Calculated properties

| Compound | System | Theory | Remark | Hirshfeld moment of Fe [μB] | Net spin moment [μB] |
|---|---|---|---|---|---|
| single Fe atom on freestanding 1T-ZrS2 monolayer with two S vacancies at nearest sites on opposite faces | as adsorbed | r2SCAN+rVV10 | the spin state depends on the k-mesh | 2.50 | 0 |